DFT results

rhombohedral FeF3 by r2SCAN+U → m* of holes parallel to the (001) plane 2.8 m_0, hole mass parallel to the c-axis 2.7 m_0
CrNi5 [P-62m] by r2SCAN → R(450 nm) 59 %, R(550 nm) 63 %, R(633 nm) 69 %, R(650 nm) 68 %
CaY2Mg6 [P6/mmm] by r2SCAN → calcium 3d density of states at the Fermi energy per eV per calcium atom 0.81, yttrium 4d density of states at the Fermi energy per eV per yttrium atom 1.62
C14H30N4O10 [P-1] by HSE06 → calculated band gap 4.49 eV
LiUI4 [C2/m] by r2SCAN+rVV10 shifted to the HSE06 gap → refractive index extrapolated to infinite wavelength 2.05, high-frequency relative permittivity 4.20, refractive index n (λ = 589 nm) 2.29, birefringence in the long-wavelength limit 0.059, Δn(589 nm) 0.338, photon energy hν at the 1 per micron onset of direct absorption 2.11 eV
DyAl3C3 [P63/mmc] by r2SCAN → shortest Al–C distance 1.97 Å, shortest Dy–C distance 2.55 Å
ordered Cs2.5Li0.5As [P63/mmc] by r2SCAN+rVV10 → ⟨q_Bader⟩(Cs) 0.64 e, ⟨q_Bader⟩(Li) 0.84 e, ⟨q_Bader⟩(As) -2.02 e
MnAmS3 [Pnma] by r2SCAN → enthalpy of formation -1.46 eV atom⁻¹